AlH(CH₃)₂* on Al/Co-terminated CoAl(110) precovered with 3.3 CH₂CHCH₂/nm² (0.91 nm² cell) was studied in rev-vdW-DF2, where its minimum adsorbate–surface Al–Co distance equals 2.48 Å, its minimum Al-Al bond length between adsorbate and surface equals 2.89 Å, its minimum adsorbate–surface H–Co distance equals 1.54 Å, its largest Al-C bond length inside the adsorbate equals 2.01 Å and its Al–H bond length in the adsorbate equals 1.90 Å.